Q: What does HSE give for a (001)-oriented surface of copper cadmium gallium selenide CuCd2GaSe4 [I-42m] (top layer half a layer of Cd, then 2 Se, from the bulk band edges)?
A: The IP is 5.40 eV.

Q: What does r²SCAN give for the (11-1) surface of Zn2Si2AsP3 [C2] (ending in ZnP over SiP, from the bulk band edges)?
A: The IP is 5.48 eV.

Task: estimate the r²SCAN result for a (101)-oriented surface of Ti2CuLa5O7S5 [Pnma] (top layer Cu, then O, from the bulk band edges).
Answer: IP 4.53 eV

Task: estimate the r²SCAN result for a (101)-oriented surface of sodium zinc vanadium oxide Na2ZnV2O7 [P-421m] (top layer O (out of 3 O), then Na, 2 O (out of 3 O) and V, from the bulk band edges).
Answer: IP 7.78 eV

Task: estimate the HSE result for a (011)-oriented surface of CsCN5 [P21/c] (top layer N, then CsN, from the bulk band edges).
Answer: IP 6.71 eV

Q: What does r²SCAN give for a (10-11)-oriented surface of titanium iron nickel antimonide Ti2FeNiSb2 [R3m] (top layer Fe, then Ti, from the bulk band edges)?
A: The IP is 3.81 eV.

Q: What does HSE give for the (001) surface of K2MnP2S6 [P21/c] (ending in 2 S over P, from the bulk band edges)?
A: The IP is 6.36 eV.

Task: estimate the r²SCAN result for a (001)-oriented surface of BaGeAs2O8 [C2/m] (top layer half a layer of Ba, then O, from the bulk band edges).
Answer: IP 4.48 eV

Task: estimate the HSE result for the (001) surface of SbAs3Te6 [P21/m] (ending in Te over As, from the bulk band edges).
Answer: IP 4.93 eV

Task: estimate the r²SCAN result for a (100)-oriented surface of In2Ba7Se6F8 [C2/m] (top layer Se, then Se, BaIn, Ba, F, F and Se, from the bulk band edges).
Answer: IP 6.15 eV

Task: estimate the r²SCAN result for a (110)-oriented surface of Ge7Si25 [P1] (top layer Ge4Si4, then GeSi7, from the bulk band edges).
Answer: IP 4.85 eV

Task: estimate the r²SCAN result for a (110)-oriented surface of half-Heusler SnPtTi (top layer SnPtTi, then SnPtTi, from the bulk band edges).
Answer: IP 4.73 eV

Task: estimate the HSE result for a (101)-oriented surface of niobium dioxide [I41/a] (top layer 2 O, then 2 O and Nb, from the bulk band edges).
Answer: IP 4.97 eV

Q: What does HSE give for the (100) surface of Na2Mg2NiH6 [Pnma] (ending in 2 H over Na, from the bulk band edges)?
A: The IP is 3.86 eV.

Task: estimate the HSE result for the (100) surface of Sb3O4Cl [P2/c] (ending in half a plane of Cl over Sb, from the bulk band edges).
Answer: IP 7.31 eV

Q: What does r²SCAN give for a (101)-oriented surface of ZnYAsO [P4/nmm] (top layer Y, then ZnO, from the bulk band edges)?
A: The IP is 3.15 eV.